Relaxed structures from a DFT study of In at the coincidence interface of Cu(001) with TiN(001)

They can include metastable forms and reference structures, such as a clean host or a free molecule. Learned potentials proposed many of the starting structures, and made any amorphous part.

A periodic cell (Cu104InN36Ti36), relaxed in r2SCAN with the first 31 atoms held:
177
Lattice="-7.5849 5.0566 0 -5.0566 -7.5849 0 3.7924 -2.5283 23.6599" pbc="T T T"
Ti -2.956 -7.203 19.231
Ti -5.434 -5.484 19.231
N -3.381 -5.057 19.236
Ti -1.305 -4.626 19.229
Ti -8.009 -3.838 19.235
Ti -3.754 -2.96 19.229
N -1.678 -2.529 19.236
Ti 0.374 -2.102 19.231
N 2.525 -1.682 19.234
Ti -2.104 -0.383 19.231
N -0.001 -0.001 19.191
Ti -4.635 1.309 19.235
N -2.529 1.681 19.234
N -0.866 -6.723 19.313
N 0.861 -4.191 19.315
N -5.921 -3.395 19.315
Ti -6.322 -1.265 19.269
N -4.193 -0.863 19.313
Cu -1.182 -6.408 21.412
Cu 1.172 -3.877 21.412
Cu -6.232 -3.709 21.412
Cu -3.877 -1.178 21.412
Cu -6.346 -6.317 21.674
Cu -3.788 -6.297 21.678
Cu -1.272 -1.289 21.678
Cu 1.286 -1.269 21.674
Cu -1.25 -8.886 21.751
Cu -3.756 -3.778 21.751
Cu -1.303 -3.808 21.751
Cu -3.809 1.3 21.751
Cu -6.322 -1.265 21.855
Cu -5.06 -6.33 1.531
Cu -10.11 -3.8 1.526
Cu -7.587 -3.791 1.524
Cu -5.043 -3.807 1.549
Cu -2.522 -3.798 1.542
Cu -10.094 -1.26 1.549
Cu -7.58 -1.28 1.54
Cu -5.053 -1.256 1.541
Cu -2.534 -1.276 1.549
Cu -5.046 1.259 1.526
Cu -2.52 1.266 1.525
Cu -7.568 3.795 1.531
Cu -7.586 1.27 1.55
Cu -8.84 -5.057 3.309
Cu -6.32 -5.063 3.305
Cu -3.781 -5.072 3.328
Cu -11.361 -2.529 3.318
Cu -8.851 -2.544 3.329
Cu -6.318 -2.539 3.315
Cu -3.785 -2.535 3.325
Cu -1.252 -2.526 3.324
Cu -8.837 -0.008 3.335
Cu -6.313 0.001 3.316
Cu -3.776 0.008 3.321
Cu -1.256 -0.007 3.314
Cu -6.304 2.53 3.31
Cu -5.062 -6.326 5.087
Cu -10.103 -3.821 5.126
Cu -7.581 -3.824 5.104
Cu -5.064 -3.817 5.082
Cu -2.513 -3.797 5.094
Cu -10.112 -1.288 5.13
Cu -7.575 -1.28 5.089
Cu -5.048 -1.269 5.072
Cu -2.501 -1.257 5.101
Cu 0.032 -1.264 5.092
Cu -7.551 1.278 5.094
Cu -5.039 1.284 5.091
Cu -2.512 1.283 5.106
Cu -6.296 -2.563 6.845
Cu -3.793 -2.552 6.826
Cu -8.808 0.025 6.839
Cu -6.297 0.006 6.845
Cu -3.79 0.017 6.813
Cu -3.823 -7.641 6.897
Cu -3.846 -5.082 6.863
Cu -8.817 -2.577 6.865
Cu -1.188 -2.49 6.864
Cu -1.236 0.069 6.883
Cu -6.327 -5.064 6.968
Cu -6.282 2.501 6.972
Cu -3.753 2.49 6.985
Cu -2.521 -6.364 8.468
Cu -2.502 -3.773 8.484
Cu -2.531 -1.138 8.464
Cu -5.05 -1.41 8.598
Cu -7.537 -1.174 8.567
Cu -7.484 -3.695 8.688
Cu -5.001 1.028 8.683
Cu -5.093 -6.332 8.775
Cu -4.988 -3.862 8.81
Cu -0.044 -1.231 8.769
Cu -7.592 1.322 8.825
In -10.055 -4.021 9.23
Cu -2.587 1.477 9.216
Cu -3.314 -5.094 10.257
Cu -1.746 -2.423 10.257
Cu -6.317 -2.492 10.428
Cu -8.828 -1.909 10.392
Cu -3.748 -0.554 10.385
Cu -6.313 -0.076 10.43
Cu -1.288 -0.087 10.6
Cu -3.82 -7.373 10.686
Cu -5.659 -5.244 10.966
Cu -1.05 -4.591 11.021
Cu -3.998 -2.936 11.022
Cu 0.562 -2.308 11.005
Cu -7.983 -4.14 11.072
Cu -4.622 1.571 11.082
Ti -3.374 -5.102 12.948
N -2.977 -7.173 12.957
N -5.497 -5.467 12.996
N -1.26 -4.64 12.999
Ti -10.131 -4.137 13.004
N -8.021 -3.791 13.022
Ti -5.919 -3.345 13.025
N -3.807 -2.945 12.998
Ti -1.704 -2.488 12.956
N 0.425 -2.116 13.002
Ti -8.372 -1.675 12.979
N -6.324 -1.263 13.03
Ti -4.267 -0.847 12.985
N -2.099 -0.415 12.977
Ti -0.025 -0.003 13.011
Ti -6.727 0.816 13.029
N -4.632 1.262 13.026
Ti -2.517 1.612 13.008
N -3.375 -5.059 15.018
N -1.693 -2.53 15.021
N -0.006 -0.001 15.036
N -2.531 1.683 15.039
N -5.064 3.375 15.037
Ti -2.945 -7.152 15.081
Ti -5.479 -5.469 15.073
Ti -1.279 -4.633 15.069
Ti -8.016 -3.797 15.076
N -5.904 -3.372 15.065
Ti -3.789 -2.957 15.071
Ti 0.412 -2.114 15.073
N -8.432 -1.683 15.052
Ti -6.325 -1.265 15.124
N -4.221 -0.847 15.055
Ti -2.125 -0.433 15.091
N -6.746 0.843 15.066
Ti -4.635 1.273 15.079
Ti -2.535 -9.261 17.161
N -2.95 -7.164 17.191
Ti -0.839 -6.74 17.191
N -5.477 -5.476 17.188
Ti -3.367 -5.067 17.161
N -1.266 -4.634 17.19
Ti 0.84 -4.222 17.187
N -8.006 -3.791 17.199
Ti -5.902 -3.364 17.188
N -3.797 -2.952 17.191
Ti -1.696 -2.52 17.162
N 0.414 -2.109 17.187
N -6.324 -1.265 17.239
Ti -4.223 -0.846 17.191
N -2.113 -0.422 17.196
Ti -0.003 -0.001 17.157
N -4.641 1.264 17.2
Ti -2.528 1.676 17.16
Cu -2.511 -7.562 23.387
Cu 0.006 -7.613 23.424
Cu -2.503 -5.089 23.43
Cu -0.024 -5.062 23.426
Cu -7.547 -5.035 23.424
Cu -5.079 -5.043 23.388
Cu 2.495 -2.554 23.424
Cu -5.028 -2.526 23.424
Cu -2.549 -2.5 23.431
Cu 0.024 -2.545 23.389
Cu -5.057 0.022 23.425
Cu -2.543 -0.027 23.388
Cu 0.001 -0.002 23.412

A periodic cell (Cu104InN36Ti36), relaxed in r2SCAN with the first 31 atoms held:
177
Lattice="-7.5849 5.0566 0 -5.0566 -7.5849 0 3.7924 -2.5283 23.6599" pbc="T T T"
Ti -2.956 -7.203 19.231
Ti -5.434 -5.484 19.231
N -3.381 -5.057 19.236
Ti -1.305 -4.626 19.229
Ti -8.009 -3.838 19.235
Ti -3.754 -2.96 19.229
N -1.678 -2.529 19.236
Ti 0.374 -2.102 19.231
N 2.525 -1.682 19.234
Ti -2.104 -0.383 19.231
N -0.001 -0.001 19.191
Ti -4.635 1.309 19.235
N -2.529 1.681 19.234
N -0.866 -6.723 19.313
N 0.861 -4.191 19.315
N -5.921 -3.395 19.315
Ti -6.322 -1.265 19.269
N -4.193 -0.863 19.313
Cu -1.182 -6.408 21.412
Cu 1.172 -3.877 21.412
Cu -6.232 -3.709 21.412
Cu -3.877 -1.178 21.412
Cu -6.346 -6.317 21.674
Cu -3.788 -6.297 21.678
Cu -1.272 -1.289 21.678
Cu 1.286 -1.269 21.674
Cu -1.25 -8.886 21.751
Cu -3.756 -3.778 21.751
Cu -1.303 -3.808 21.751
Cu -3.809 1.3 21.751
Cu -6.322 -1.265 21.855
Cu -5.009 -6.358 1.538
Cu -10.056 -3.833 1.526
Cu -7.529 -3.824 1.532
Cu -4.99 -3.837 1.549
Cu -2.47 -3.825 1.544
Cu -10.042 -1.288 1.545
Cu -7.525 -1.312 1.533
Cu -4.997 -1.289 1.541
Cu -7.533 1.24 1.549
Cu -4.993 1.226 1.526
Cu -2.467 1.237 1.535
Cu -7.517 3.763 1.53
Cu -2.48 -1.308 1.553
Cu -8.766 -5.103 3.32
Cu -6.237 -5.102 3.321
Cu -3.701 -5.11 3.33
Cu -11.281 -2.58 3.307
Cu -8.765 -2.584 3.317
Cu -6.23 -2.578 3.321
Cu -3.706 -2.583 3.339
Cu -1.17 -2.579 3.334
Cu -1.174 -0.061 3.317
Cu -8.754 -0.048 3.328
Cu -6.24 -0.048 3.311
Cu -3.704 -0.041 3.318
Cu -6.232 2.476 3.311
Cu -4.93 -6.406 5.08
Cu -10.018 -3.863 5.11
Cu -4.949 -3.863 5.104
Cu -2.397 -3.872 5.123
Cu -7.485 -3.847 5.102
Cu -9.994 -1.345 5.096
Cu -7.465 -1.324 5.098
Cu -4.952 -1.308 5.092
Cu -2.408 -1.326 5.096
Cu 0.146 -1.331 5.104
Cu -7.443 1.194 5.121
Cu -4.96 1.201 5.092
Cu -2.405 1.199 5.084
Cu -6.17 -5.159 6.847
Cu -3.697 -2.585 6.843
Cu -1.083 -2.588 6.845
Cu -3.682 2.432 6.833
Cu -3.641 -5.209 6.86
Cu -8.771 -2.599 6.883
Cu -6.204 -2.577 6.868
Cu -8.643 -0.114 6.901
Cu -3.645 -0.061 6.851
Cu -1.081 -0.064 6.868
Cu -3.634 -7.699 6.964
Cu -6.133 -0.076 6.963
Cu -6.146 2.446 6.979
Cu -7.558 -3.914 8.468
Cu -4.904 -3.914 8.538
Cu -2.355 -3.872 8.453
Cu -2.429 -1.323 8.531
Cu -7.401 -1.435 8.732
Cu 0.097 -1.333 8.686
Cu -4.623 1.175 8.711
Cu -2.184 1.167 8.698
Cu -4.795 -6.42 8.8
Cu -2.312 -6.426 8.755
Cu -4.921 -1.418 8.827
Cu -10.115 -3.986 9.151
In -7.175 1.13 9.217
Cu -3.499 -4.839 10.246
Cu -6.27 -3.224 10.304
Cu -1.652 -2.629 10.341
Cu -3.461 -0.23 10.427
Cu -8.114 -5.076 10.465
Cu -8.579 -2.593 10.468
Cu -1.039 -0.213 10.46
Cu -3.392 -7.2 10.926
Cu -1.221 -5.131 10.906
Cu -5.671 -5.485 11.018
Cu -4.025 -2.593 10.971
Cu -6.269 -0.938 11.003
Cu 0.629 -1.951 11.063
Cu -5.096 1.397 11.093
N -1.308 -4.628 12.945
N -3.018 -7.144 12.973
N -5.537 -5.451 13.001
Ti -3.401 -5.036 12.951
Ti -10.09 -4.152 13
N -8.064 -3.761 13.017
Ti -5.98 -3.34 12.976
N -3.851 -2.908 12.976
Ti -1.763 -2.448 12.952
N 0.364 -2.088 13.017
Ti -8.453 -1.694 13.018
N -6.37 -1.223 13.014
Ti -4.263 -0.788 13.026
N -2.163 -0.386 13.014
Ti -0.082 0.025 13.011
Ti -6.858 0.871 13.034
N -4.697 1.299 13.028
Ti -2.584 1.676 12.993
N -3.409 -5.037 15.015
N -5.935 -3.351 15.048
N -1.731 -2.51 15.021
N -0.038 0.021 15.035
N -2.565 1.707 15.042
N -5.093 3.395 15.037
Ti -2.987 -7.143 15.069
Ti -5.51 -5.443 15.067
Ti -1.319 -4.613 15.077
Ti -8.03 -3.778 15.099
Ti -3.834 -2.934 15.068
Ti 0.378 -2.088 15.069
N -8.464 -1.666 15.062
Ti -6.358 -1.248 15.101
N -4.258 -0.821 15.065
Ti -2.153 -0.403 15.101
N -6.787 0.862 15.065
Ti -4.684 1.299 15.082
Ti -2.542 -9.258 17.161
N -2.966 -7.155 17.186
Ti -0.856 -6.731 17.186
N -5.489 -5.467 17.185
Ti -3.379 -5.05 17.157
N -1.283 -4.626 17.191
Ti 0.816 -4.211 17.186
N -8.02 -3.782 17.21
Ti -5.92 -3.359 17.192
N -3.814 -2.942 17.19
Ti -1.711 -2.515 17.163
N 0.4 -2.098 17.187
N -6.338 -1.255 17.226
Ti -4.235 -0.836 17.188
N -2.127 -0.411 17.202
Ti -0.02 0.008 17.16
N -4.659 1.272 17.202
Ti -2.541 1.692 17.163
Cu -5.026 -7.603 23.415
Cu -2.486 -7.577 23.39
Cu 0.033 -7.631 23.424
Cu -5.051 -5.062 23.391
Cu -2.474 -5.11 23.424
Cu 0.003 -5.073 23.428
Cu -7.523 -5.049 23.423
Cu 0.053 -2.561 23.385
Cu 2.52 -2.567 23.429
Cu -5.003 -2.536 23.422
Cu -2.519 -2.52 23.435
Cu -5.029 0.003 23.426
Cu -2.517 -0.04 23.387

A periodic cell (Cu104InN36Ti36), relaxed in r2SCAN with the first 31 atoms held:
177
Lattice="-7.5849 5.0566 0 -5.0566 -7.5849 0 3.7924 -2.5283 23.6599" pbc="T T T"
Ti -2.956 -7.203 19.231
Ti -5.434 -5.484 19.231
N -3.381 -5.057 19.236
Ti -1.305 -4.626 19.229
Ti -8.009 -3.838 19.235
Ti -3.754 -2.96 19.229
N -1.678 -2.529 19.236
Ti 0.374 -2.102 19.231
N 2.525 -1.682 19.234
Ti -2.104 -0.383 19.231
N -0.001 -0.001 19.191
Ti -4.635 1.309 19.235
N -2.529 1.681 19.234
N -0.866 -6.723 19.313
N 0.861 -4.191 19.315
N -5.921 -3.395 19.315
Ti -6.322 -1.265 19.269
N -4.193 -0.863 19.313
Cu -1.182 -6.408 21.412
Cu 1.172 -3.877 21.412
Cu -6.232 -3.709 21.412
Cu -3.877 -1.178 21.412
Cu -6.346 -6.317 21.674
Cu -3.788 -6.297 21.678
Cu -1.272 -1.289 21.678
Cu 1.286 -1.269 21.674
Cu -1.25 -8.886 21.751
Cu -3.756 -3.778 21.751
Cu -1.303 -3.808 21.751
Cu -3.809 1.3 21.751
Cu -6.322 -1.265 21.855
Cu -5.124 -6.367 1.538
Cu -10.175 -3.838 1.526
Cu -7.645 -3.825 1.523
Cu -2.587 -3.831 1.539
Cu -10.158 -1.296 1.546
Cu -7.637 -1.315 1.533
Cu -5.114 -1.292 1.537
Cu -2.599 -1.312 1.546
Cu -7.645 1.237 1.546
Cu -5.109 1.219 1.523
Cu -2.582 1.228 1.531
Cu -7.632 3.758 1.54
Cu -5.107 -3.841 1.551
Cu -6.41 -5.103 3.312
Cu -3.869 -5.123 3.32
Cu -11.452 -2.587 3.325
Cu -8.935 -2.589 3.309
Cu -6.404 -2.576 3.324
Cu -3.884 -2.583 3.333
Cu -1.352 -2.587 3.321
Cu -8.919 -0.061 3.318
Cu -6.406 -0.06 3.322
Cu -3.88 -0.057 3.325
Cu -1.355 -0.066 3.318
Cu -6.396 2.466 3.315
Cu -3.879 2.47 3.298
Cu -5.176 -6.388 5.07
Cu -10.199 -3.879 5.104
Cu -7.721 -3.865 5.079
Cu -5.162 -3.863 5.087
Cu -2.618 -3.889 5.091
Cu -0.105 -1.362 5.084
Cu -10.197 -1.347 5.108
Cu -7.714 -1.346 5.121
Cu -5.184 -1.323 5.132
Cu -2.647 -1.347 5.105
Cu -7.689 1.181 5.098
Cu -5.156 1.204 5.094
Cu -2.653 1.204 5.083
Cu -3.94 -7.685 6.783
Cu -6.478 -5.131 6.826
Cu -1.429 -0.08 6.831
Cu -3.91 -5.144 6.859
Cu -6.506 -2.662 6.851
Cu -1.357 -2.674 6.868
Cu -3.901 -2.642 6.855
Cu -6.51 -0.036 6.878
Cu -3.939 -0.031 6.883
Cu -6.368 2.439 6.895
Cu -9.008 -2.684 6.975
Cu -8.992 -0.133 6.969
Cu -3.897 2.443 6.976
Cu -5.316 -1.382 8.443
Cu -5.358 -6.359 8.528
Cu -2.668 -1.353 8.523
Cu -0.044 -1.359 8.49
Cu -2.927 -6.593 8.63
Cu -7.571 -4.04 8.745
Cu -5.086 -3.894 8.654
Cu -5.205 1.186 8.716
Cu -2.611 -3.893 8.758
Cu -7.697 1.229 8.778
Cu -2.753 1.1 8.924
Cu -10.089 -3.946 9.218
In -8.048 -1.49 9.247
Cu -3.883 -5.268 10.331
Cu -1.402 -2.286 10.256
Cu -4.14 -0.709 10.284
Cu -4.716 -7.645 10.366
Cu -5.995 -2.611 10.447
Cu -6.396 0.046 10.509
Cu -6.285 -5.282 10.582
Cu -6.672 2.592 10.815
Cu -1.38 -4.635 10.984
Cu -3.618 -2.977 11.009
Cu -2.008 -0.062 11.038
Cu -4.339 1.595 10.999
Cu -2.492 -7.157 11.061
Cu -8.159 -3.749 11.08
N 0.487 -2.095 12.945
Ti -4.231 -0.812 12.949
Ti -5.014 -7.526 12.96
N -2.896 -7.142 13.007
Ti -7.523 -5.847 13.038
N -5.439 -5.437 13.002
Ti -3.35 -5.044 12.994
N -1.212 -4.611 12.992
Ti -10.097 -4.185 13.021
N -7.96 -3.754 13.041
Ti -5.848 -3.375 12.996
N -3.748 -2.925 12.998
Ti -1.612 -2.491 12.967
Ti -8.292 -1.632 13.022
N -6.28 -1.233 13.012
N -2.055 -0.384 13.001
Ti -6.695 0.869 13.015
N -4.569 1.305 13.012
N -5.025 -7.566 15.018
N -3.334 -5.035 15.034
N -10.083 -4.193 15.045
N -1.652 -2.505 15.02
N -4.182 -0.823 15.041
Ti -2.911 -7.141 15.071
N -7.551 -5.876 15.054
Ti -5.436 -5.457 15.098
Ti -1.237 -4.614 15.08
Ti -7.976 -3.759 15.092
N -5.863 -3.348 15.061
Ti -3.755 -2.916 15.07
Ti 0.448 -2.081 15.076
N -8.388 -1.66 15.061
Ti -6.272 -1.243 15.114
Ti -2.084 -0.407 15.064
N -6.709 0.865 15.061
Ti -4.601 1.277 15.084
Ti -2.527 -9.264 17.16
Ti -5.044 -7.575 17.161
N -2.932 -7.156 17.189
Ti -0.816 -6.727 17.191
Ti -7.564 -5.894 17.163
N -5.461 -5.469 17.199
Ti -3.357 -5.053 17.16
N -1.249 -4.625 17.194
Ti 0.858 -4.208 17.185
N -7.99 -3.781 17.205
Ti -5.881 -3.359 17.192
N -3.777 -2.938 17.191
Ti -1.67 -2.513 17.16
N 0.429 -2.098 17.188
N -6.305 -1.255 17.235
Ti -4.212 -0.836 17.195
N -2.097 -0.412 17.184
N -4.623 1.271 17.2
Cu -2.541 -7.583 23.393
Cu -0.025 -7.629 23.422
Cu -7.584 -5.056 23.434
Cu -5.109 -5.06 23.384
Cu -2.534 -5.106 23.429
Cu -0.06 -5.085 23.422
Cu -0.002 -2.561 23.389
Cu 2.463 -2.575 23.421
Cu -5.063 -2.549 23.426
Cu -2.58 -2.515 23.427
Cu -5.086 0.009 23.426
Cu -2.574 -0.044 23.385
Cu -0.029 -0.02 23.413

A periodic cell (Cu104InN36Ti36), relaxed in r2SCAN with the first 31 atoms held:
177
Lattice="-7.5849 5.0566 0 -5.0566 -7.5849 0 3.7924 -2.5283 23.6599" pbc="T T T"
Ti -2.956 -7.203 19.231
Ti -5.434 -5.484 19.231
N -3.381 -5.057 19.236
Ti -1.305 -4.626 19.229
Ti -8.009 -3.838 19.235
Ti -3.754 -2.96 19.229
N -1.678 -2.529 19.236
Ti 0.374 -2.102 19.231
N 2.525 -1.682 19.234
Ti -2.104 -0.383 19.231
N -0.001 -0.001 19.191
Ti -4.635 1.309 19.235
N -2.529 1.681 19.234
N -0.866 -6.723 19.313
N 0.861 -4.191 19.315
N -5.921 -3.395 19.315
Ti -6.322 -1.265 19.269
N -4.193 -0.863 19.313
Cu -1.182 -6.408 21.412
Cu 1.172 -3.877 21.412
Cu -6.232 -3.709 21.412
Cu -3.877 -1.178 21.412
Cu -6.346 -6.317 21.674
Cu -3.788 -6.297 21.678
Cu -1.272 -1.289 21.678
Cu 1.286 -1.269 21.674
Cu -1.25 -8.886 21.751
Cu -3.756 -3.778 21.751
Cu -1.303 -3.808 21.751
Cu -3.809 1.3 21.751
Cu -6.322 -1.265 21.855
Cu -5.081 -6.331 1.525
Cu -10.129 -3.803 1.518
Cu -7.603 -3.794 1.518
Cu -5.061 -3.806 1.546
Cu -2.543 -3.795 1.54
Cu -10.116 -1.26 1.543
Cu -7.595 -1.28 1.535
Cu -5.068 -1.256 1.537
Cu -2.554 -1.277 1.542
Cu -7.605 1.272 1.545
Cu -5.064 1.255 1.519
Cu -2.539 1.264 1.518
Cu -7.59 3.795 1.525
Cu -6.348 -5.069 3.298
Cu -3.815 -5.072 3.319
Cu -11.396 -2.533 3.306
Cu -8.877 -2.548 3.308
Cu -6.338 -2.539 3.308
Cu -3.812 -2.528 3.33
Cu -1.284 -2.519 3.32
Cu -8.865 -0.006 3.317
Cu -6.334 -0.001 3.309
Cu -3.797 0.005 3.32
Cu -1.291 -0.009 3.31
Cu -6.332 2.526 3.299
Cu -3.81 2.517 3.297
Cu -5.109 -6.337 5.084
Cu -10.135 -3.824 5.094
Cu -7.619 -3.831 5.076
Cu -5.106 -3.822 5.074
Cu -2.549 -3.798 5.078
Cu -10.149 -1.292 5.092
Cu -7.61 -1.283 5.062
Cu -5.077 -1.255 5.084
Cu -0.01 -1.267 5.084
Cu -2.538 -1.245 5.127
Cu -7.591 1.275 5.069
Cu -5.066 1.282 5.084
Cu -2.547 1.281 5.119
Cu -3.878 -5.098 6.827
Cu -8.861 -2.584 6.831
Cu -6.367 -2.57 6.813
Cu -3.847 -2.568 6.808
Cu -8.865 -0.008 6.808
Cu -6.368 0.025 6.822
Cu -3.834 -7.656 6.856
Cu -1.219 -2.519 6.853
Cu -3.83 0.064 6.864
Cu -1.268 0.056 6.922
Cu -6.303 2.512 6.927
Cu -6.387 -5.054 6.969
Cu -3.828 2.546 6.983
Cu -2.595 -1.249 8.44
Cu -2.554 -6.46 8.458
Cu -2.563 -3.841 8.457
Cu -5.158 -1.354 8.488
Cu -7.614 -1.172 8.569
Cu -5.054 -6.291 8.698
Cu -7.584 -3.649 8.692
Cu 0.093 -1.291 8.698
Cu -5.144 1.157 8.673
Cu -5.031 -3.82 8.783
Cu -7.658 1.294 8.76
Cu -2.748 1.537 9.038
Cu -9.989 -4.049 9.204
Cu -1.708 -2.538 10.21
Cu -3.336 -5.172 10.251
Cu -3.946 -0.603 10.31
Cu -6.31 -2.448 10.413
Cu -8.887 -1.997 10.373
Cu -6.363 -0.022 10.399
Cu -3.744 -7.534 10.529
In -1.4 -0.041 10.555
Cu -5.667 -5.093 10.935
Cu 0.646 -2.402 10.924
Cu -1.08 -4.674 11.024
Cu -8.016 -4.131 11.044
Cu -3.975 -2.979 11.014
Cu -4.6 1.602 11.037
Ti -5.011 -7.576 13.047
N -2.953 -7.169 12.983
N -5.473 -5.465 12.994
Ti -3.363 -5.094 12.96
N -1.247 -4.641 13
Ti -10.12 -4.149 12.998
N -8.005 -3.794 13.013
Ti -5.909 -3.336 13.028
N -3.789 -2.941 12.997
Ti -1.676 -2.505 12.966
N 0.441 -2.116 12.978
Ti -8.382 -1.686 12.988
N -6.313 -1.266 13.029
Ti -4.252 -0.845 12.978
N -2.091 -0.421 13.007
Ti -6.714 0.813 13.017
N -4.613 1.265 13.009
Ti -2.508 1.647 13.03
N -5.047 -7.585 15.05
N -7.575 -5.898 15.047
N -3.362 -5.054 15.023
N -10.108 -4.212 15.036
N -1.678 -2.531 15.023
Ti -2.929 -7.153 15.094
Ti -5.463 -5.463 15.079
Ti -1.266 -4.636 15.072
Ti -8.007 -3.795 15.079
N -5.894 -3.368 15.067
Ti -3.779 -2.947 15.072
Ti 0.429 -2.12 15.072
N -8.419 -1.683 15.056
Ti -6.315 -1.261 15.122
N -4.21 -0.844 15.053
Ti -2.108 -0.429 15.08
N -6.735 0.841 15.061
Ti -4.627 1.267 15.076
Ti -2.531 -9.266 17.161
N -2.944 -7.164 17.197
Ti -0.834 -6.74 17.191
N -5.472 -5.475 17.191
Ti -3.363 -5.063 17.163
N -1.26 -4.634 17.191
Ti 0.846 -4.221 17.186
N -8.001 -3.791 17.201
Ti -5.896 -3.362 17.187
N -3.791 -2.95 17.192
Ti -1.688 -2.52 17.161
N 0.42 -2.111 17.188
N -6.319 -1.264 17.238
Ti -4.218 -0.845 17.193
N -2.109 -0.421 17.197
Ti 0.003 -0.002 17.155
N -4.636 1.264 17.199
Ti -2.523 1.678 17.161
Cu -2.518 -7.562 23.385
Cu -0.004 -7.611 23.422
Cu -2.512 -5.089 23.428
Cu -0.035 -5.064 23.422
Cu -7.557 -5.035 23.422
Cu -5.087 -5.044 23.386
Cu 2.484 -2.556 23.42
Cu -5.039 -2.528 23.424
Cu -2.559 -2.5 23.427
Cu 0.016 -2.546 23.385
Cu -5.067 0.022 23.422
Cu -2.553 -0.028 23.385
Cu -0.007 -0.003 23.408
